Calculated properties

HSE06 gives LaCu2F6(0 1 0) surface in C2/m (film thickness 8.1 Å) a magnetization M of 0.11 μ_B/atom. PBEsol predicts that a neutral V(Zn) center in Gd2ZnO4 in C2/m (vs. pure elements, 28 atoms/cell) has a formation energy of 4.63 eV. PBEsol predicts that Sc2TiZn3 in P4/mmm has a formation energy from the elements of -0.31 eV per atom. r2SCAN gives Fe7Ir(1 0 0) surface in I4/mmm (film thickness 4.0 Å) a surface energy σ of 2.51 J m-2. LDA gives the (110) surface of Ba3LaO4 in Pmn21 (11.5 Å film) a density of electronic states g(E) within roughly 0.2 eV on either side of the Fermi level of 0.380 states/eV per atom. r2SCAN predicts that a La(Ca) center (next to 1 Ca, 12 Pt and 3 Sr) in SrCa3Pt8 in Cm (1 in every 9 substituted) has a density of electronic states g(E) within roughly 0.4 eV on either side of the Fermi level of 0.549 states/eV per atom. PBEsol gives NaCl-type NpS(0 0 1) surface (film thickness 10.8 Å) a work function Φ of 2.94 eV. r²SCAN+D3(BJ) predicts that a free-standing 2D crystal of alpha-ZrI2 (4 monolayers) has an ionization potential of 4.10 eV.